We ran HSE06 hybrid DFT on monoclinic Ag1 Ba1 Er1 S3 (space group #12) and found that its E_form is -1.83 eV per atom. When the (100) surface of Cs2Ti4O9 (space group C2/m) is calculated with r2SCAN meta-GGA, the ionization potential (IP) is 3.79 eV. When orthorhombic Ga1 Si3 Ti2 (space group #38) is calculated with r2SCAN meta-GGA, the spin polarization of the current (negative for minority spin) is 0.00 %, the minimum plasma energy ħω_p over all directions is 2.70 eV, the max. eigenvalue of the ωp tensor is 4.52 eV, the ρλ product is 21.2 10⁻¹⁶ Ω m², the resistivity times electron mean free path along the axis where the product is smallest is 14.4 10⁻¹⁶ Ω m² and the ρλ along the worst axis is 29.5 10⁻¹⁶ Ω m². When orthorhombic scandium sesquisulfide (Sc₂S₃) (space group #70) is calculated with Boltzmann equation in r²SCAN+rVV10, the relative coherence contribution to the lattice thermal conductivity at 300 K (BTE, r2SCAN) is 6.41 %, the r2SCAN+rVV10 anisotropy ratio (max/min) of the lattice thermal conductivity at 300 K is 1.08, the smallest principal value of the lattice thermal conductivity tensor at 300 K from r²SCAN with van der Waals interactions is 5.65 W/(m K), the r2SCAN+vdW average phonon linewidth-to-frequency ratio at 300 K is 1.1 % and the r2SCAN BTE lattice thermal conductivity at 300 K, averaged over x, y and z is 5.88 W/(m K). When monoclinic Ba2 O13 Tm2 Zn8 (space group #8) is calculated with HSE06 hybrid DFT, the E_form is -2.13 eV per atom. When tetragonal I2 O5 Sc2 Sr3 (space group #139) is calculated with HSE06+D3, the net magnetization is 0.00 μ_B/atom. We ran r²SCAN+rVV10 on tetragonal Ca1 Cd1 Se4 Zn2 (space group #82) and found that its net magnetization is 0.00 μ_B/atom. When cubic scandium dodecaboride is calculated with r2SCAN meta-GGA, the net magnetization is 0.00 μ_B/atom.